First-principles data

Pca2_1 ZrO2 (011) slab in vacuum (8 cation layers), polar axis c, with 1 × (O replaced by 2 F) on each face per 38 Å² cell, faces named by its polarization as cut / LDA on r2SCAN+rVV10 geometries (remark: not checked against measurements; the film left that phase as it relaxed, and what it became depends on the search; the bare film is only metastable) / surface reaction energy for HF on the bare film, per O swapped for 2 F with H2O eliminated (negative if downhill): -3.083 eV
t-Hf0.5Zr0.5O2 (101) slab in vacuum (P42/nmc, 5 cation layers), indexed on a 3.6 × 3.6 × 5.2 Å cell, Hf and Zr in alternate planes, with 5 H2O taken up on each face per 45 Å² cell / one-shot HSE06 on r2SCAN+rVV10 orbitals and geometries (remark: the same calculation in r2SCAN+rVV10 missed its lab check; the bare film is only metastable; it may have no barrier to the lower form; only metastable) / total-energy change on adsorption per H2O added to the pristine slab (negative if stabilizing): -0.877 eV
freestanding HfO2 membrane with (100) faces and 6 cation layers, derived from the antipolar orthorhombic Pbca polymorph, indexed on a 10.0 × 5.2 × 5.0 Å cell, with 2 HCl taken up on each face per 26 Å² cell / r2SCAN+rVV10 (remark: not checked against measurements; the bare film is only metastable) / total-energy change on adsorption per HCl added to the pristine slab (negative if stabilizing): -2.104 eV
isolated Al2O3(001) slab of 6 cation layers built from the θ phase (C2/m), indexed on a 11.8 × 2.9 × 5.6 Å cell, 2×1 cell, with 1 × (O replaced by 2 Cl) on each face per 34 Å² cell / LDA on r2SCAN+rVV10 geometries (remark: not checked against measurements) / surface reaction energy for HCl on the bare film, per O swapped for 2 Cl with H2O eliminated (negative if downhill): -2.049 eV
wurtzite ZnO (0001) slab model (space group P63mc, 6 cation layers, no substrate), 2×2 cell, with 1 × (NH2⁻ added on the positive face and H⁺ added on the negative face) per 36 Å² cell / LDA on r2SCAN+rVV10 geometries (remark: not checked against measurements; unsure, as the film's gap is nearly or fully closed in r2SCAN+rVV10; includes the effect of the field from its faces' net charge; the bare film is only metastable) / ΔE per surface charge pair added by NH3 uptake, vs. the bare slab (negative if favorable): -3.087 eV